Simulation summary

PBEsol, harmonic gives LuIr₂BeSi [I4mm] (element: Ir) a root-mean-square displacement of Ir along one axis at 298 K by PBEsol of 0.060 Å.
PBEsol, harmonic predicts that ThIr₂BeSi [I4mm] (element: Ir) has a root-mean-square displacement of Ir along one axis at 298 K by PBEsol of 0.059 Å.